| formula | system | functional | remark | result |
|---|---|---|---|---|
| diffusion of Au through the fcc Rh lattice | - | RPBE | the same calculation in r2SCAN missed its lab check | ΔE_sub of Au relative to the most stable Au state there 0.00 eV; E(Au_Rh + V_Rh pair) − E(most stable Au state there) 1.46 eV |
| Au diffusion along the Ir(111)/O-terminated α-quartz SiO2(0001) coincidence interface | surface cell ratio 13:4, misorientation 13.9°, ε1 = -0.4% and ε2 = -0.4% in SiO2 | DFT-PBEsol | the same calculation in r2SCAN missed its lab check; an idealized interface | ΔE_sub of Au relative to the most stable Au state there 0.00 eV; E(Au_Ir + V_Ir pair) − E(most stable Au state there) 0.14 eV; energy of the Au interstitial/interstitialcy relative to the lowest-energy Au configuration there 1.26 eV |